r2SCAN+rVV10 run on chlorine-passivated Si(100)-2×1 surface with one chlorine atom on each dimer atom, etch step (*Si)2(*SiCl)Si• + CCl4(g) → (*Si)2(*SiCl)SiCl + CCl3(g) (the dangling bond taking Cl from CCl4), 1.18 nm² cell finished: outward surface dipole change per cell from before to after the step, with any gas-phase product removed = -0.04 e Å
r2SCAN+rVV10 run on α-quartz SiO2(0001) with 9.7 F per nm², etch step (*O)SiF3 + HF(g) + H2O(g) → *OH + H2O(g) + SiF4(g) (HF breaking the last Si-O back bond, with H2O as the proton's relay; once the site has reacted with 1 HF), 1.44 nm² cell finished: outward surface dipole change per cell from before to after the step, with any gas-phase product removed = 0.14 e Å
r2SCAN+rVV10 run on β-Si3N4(10-10) with 4.5 NH2 and 4.5 NH per nm², etch step (*N)3Si(NH2) + HF(g) → (*N)3SiF + NH3(g) (HF replacing NH2), 1.32 nm² cell finished: outward surface dipole change per cell from before to after the step, with any gas-phase product removed = -0.12 e Å